The (110) surface of FeCoP4 (P2/m) was studied in RPBE, where its H adsorption energy (RPBE) equals -0.33 eV. B2 ScAg (Pm-3m) was studied in PBE, where its computed VBM–CBM gap equals 0.0 eV. SnAuLi2 (F-43m) was studied in r2SCAN, where its ρ_calc equals 8.05 g/cm^3, its energy relative to the most stable decomposition products equals -64 meV per atom, its E_coh equals 3.01 eV atom⁻¹ and its total density of states (TDOS) at E_F equals 0.24 per eV per atom. double perovskite WMgCa2O6 was studied in r2SCAN+rVV10, where its ρ_calc equals 5.57 g/cm^3, its energy relative to the most stable decomposition products equals -33 meV per atom and its E_coh equals 6.24 eV atom⁻¹. the Cd2SF2(01-13) surface (P-3m1) was studied in r2SCAN+rVV10, where its surface energy per unit area equals 0.7 J m-2. Within r2SCAN+rVV10, the ZnK2GeS4(100) surface (I-4) is found to have an electron affinity E_ea calculated with a semilocal XC functional of 3.05 eV and an E_vac − E_VBM (semilocal DFT) of 6.04 eV. Within r2SCAN, Al3Li7O8 (P-1) is found to have a net spin moment of 0.0 μB/atom. a Rb2NaAlF6 host containing Cr³⁺ dopant ions and held at 3.2 GPa was studied in VASP and PySCF (embedded CASSCF), where its E(²E) equals 2.442 eV, its ⁴T_2 absorption energy equals 1.881 eV and its emission energy equals 1.589 eV.